DFT results

Calculations on an O atom (bonded to 3 In, 1 Ga and 1 Zn; 3.89 Å from the defect) at interstitial H (charge +1; as a hydroxyl; nearest metals Zn at 2.2 Å, Ga at 2.4 Å, In at 2.7 Å, Ga at 2.8 Å and In at 2.9 Å) in amorphous InGaZnO4 with DFT (r2SCAN) (remark: not checked against measurements; a learned potential made the glass; without the cell's charged background, about 0.2 eV higher per unit of positive charge; with the core hole its sign may differ) yield an initial-state O 1s core-level shift (CLS) from the mean O binding energy in the defect-free film of 0.24 eV and an initial-state contribution to the O 1s binding energy shift, referenced to the same atom with no defect present of 0.15 eV.